{"formula": "SnCdAsSb", "sg": "R3m", "xc": "r²SCAN", "remark": "without LO-TO splitting", "highest zone-center phonon [cm⁻¹]": 228}
{"formula": "MoTa5", "sg": "P2/m", "xc": "optB88-vdW", "density of states within about 0.4 eV of the Fermi level [states/eV per atom]": 1.128}